DFT results

Within ωB97M-V/SMD//B3LYP-D4 with no outer waters, the aqueous species Ti(C2H3O2)2(OH)3⁻ (distorted octahedral, singlet, ligand bound by 3 carboxyl O; ligand, in any protonation state: acetate) is found to have a partial charge on Ti from IAO population analysis of 1.48 e, a mean intrinsic atomic orbital charge per acetate ligand of -0.62 e, an average IAO charge per hydroxide ligand of -0.41 e and a most positive H atomic charge (IAO) of 0.406 e.